Computed values

SnGeAs2 (R3m)
functional: DFT-HSE06
calculated band gap: 0.00 eV

(1 0 1̄) BaPbLa₂Ga₂O₈ surface (P2₁)
functional: DFT-r2SCAN
surface energy: 0.89 J/m2

AgBiTi₂O₆ (R3)
functional: DFT-r2SCAN
bulk modulus: 127 GPa

PdPb (P6₃/mmc)
functional: r2SCAN, quasi-harmonic to first order
mean linear thermal expansion at 300 K by r2SCAN: 15.0 10⁻⁶/K
mean linear thermal expansion from 300 to 1000 K by r2SCAN: 15.3 10⁻⁶/K
mean Grüneisen parameter at 300 K by r2SCAN: 2.17
thermal pressure coefficient at 300 K by r2SCAN: 4.04 MPa/K

AlIr₂O₆ (Pbcn)
functional: DFT-r2SCAN
volume: 10.0 Å³/atom

Fe₂Ga₂As₂O₉ (Pbam)
functional: r2SCAN+U
shear modulus: 47 GPa
Young's modulus: 120 GPa

KNaZn₂As₂ (P3̄m1)
functional: r2SCAN+rVV10
calculated band gap: 0.96 eV

SmS₂ (C2/m)
functional: DFT-r2SCAN
remark: 4f levels left out
calculated band gap: 2.11 eV

Ca₂SeS (R3̄m)
functional: DFT-r2SCAN
volume: 24.5 Å³/atom

NbMo₂ (I4/mmm)
functional: DFT-r2SCAN
density: 9.63 g/cm³
energy above competing phases: -4 meV/atom
cohesive energy: 5.99 eV/atom
states at Fermi level: 0.45 per eV per atom

(2 0 1) Ca₄Y₂Pb₂CO surface (P4/mmm)
functional: DFT-r2SCAN
surface energy: 1.14 J/m2

β-Cu₂V₂O₇ (C2/c)
functional: r2SCAN+U with the gap of HSE06, with independent particles
film's extinction coefficient k at 193 nm: 1.11
film's refractive index n at 193 nm: 2.29

wurtzite GaN
functional: HSE06, on the structure from r2SCAN, of the electrons alone, at long wavelengths
birefringence in HSE06: 0.033
refractive index in HSE06: 2.264
measured: refractive index = 2.5 (wurtzite)

SiTe₂O₈ (P2)
functional: Boltzmann equation in the hybrid HSE06
share of the lattice thermal conductivity that is tunnelling between modes at 300 K by the Boltzmann equation in HSE06: 4.59 %
ratio of the best direction's lattice thermal conductivity to the worst's at 300 K by the Boltzmann equation in HSE06: 3.62
lattice thermal conductivity in HSE06 at 300 K in the worst direction: 4.60 W/(m K)
mean width of the phonons, as a share of their frequency, at 300 K by the Boltzmann equation in HSE06: 0.82 %
mean lattice thermal conductivity at 300 K by the Boltzmann equation in HSE06: 12.56 W/(m K)

Fe₅Co₄Al (Amm2)
functional: DFT-PBEsol
phonon-limited resistivity at 300 K along the best direction: 5.06 μΩ cm
mean spin polarisation of a current that phonons alone scatter: 87 %
size of the mean spin polarisation of a current that phonons alone scatter: 87 %
largest spin polarisation along any direction of a current that phonons alone scatter: 97 %

LiN₃ (Pa3̄)
functional: DFT-r2SCAN
shear modulus: 23 GPa
Young's modulus: 57 GPa

SmOs4B4 (P42/n)
functional: DFT-r2SCAN
plasma energy in r2SCAN: 2.11 eV
resistivity at 300 K of a square wire 8 nm wide in r2SCAN: 245.6 μΩ cm
phonon-limited resistivity at 77 K by Ziman's formula in r2SCAN: 31.46 μΩ cm
Drude lifetime of the electrons at 300 K in r2SCAN: 4.9 fs
rise of the phonon-limited resistivity with temperature at 300 K: 0.394 % per K
ratio of the highest to the lowest resistivity by direction in r2SCAN: 1.06

LaTa₇O₁₉ (Pm)
functional: DFT-HSE06
formation energy: -3.03 eV/atom

GeF₃ (Pm3̄m)
functional: DFT-r2SCAN
spin polarisation of the current, negative for the minority spin: 0.00 %
lowest plasma frequency of any direction: 4.11 eV
highest plasma frequency of any direction: 4.11 eV
resistivity times mean free path: 24.7 10⁻¹⁶ Ω m²
resistivity times mean free path, along the best axis: 24.7 10⁻¹⁶ Ω m²
resistivity times mean free path, along the worst axis: 24.7 10⁻¹⁶ Ω m²

KCa₃N₁₂ (P6/mmm)
functional: G0W0 from r2SCAN
narrowing of the bands at the Fermi level by G0W0 from r2SCAN: 7 %
occupied bandwidth by G0W0 from r2SCAN: 1.72 eV
quasiparticle weight Z at the Fermi level by G0W0 from r2SCAN: 0.56

BeB₂ (P6₃mc)
functional: DFT-r2SCAN
bulk modulus: 171 GPa
measured: BeB2 (phase not stated): bulk modulus = 163 GPa (ceramic, contains small amount of Be2B, density 2.25 g/cm3)

Cu2O3 (R-3c)
functional: r2SCAN+U
largest atomic moment: 0.88 μB
magnetisation: 0.00 T
lead of parallel spins over the best other order: -99 meV per magnetic atom

BAsSe₃ (C2/m)
functional: DD-r2SCANH with spin-orbit coupling
excess of the least direct gap over the band gap by DD-r2SCANH: 0.24 eV

Na2InAlSn4 (P21)
functional: r2SCANh
calculated band gap: 0.85 eV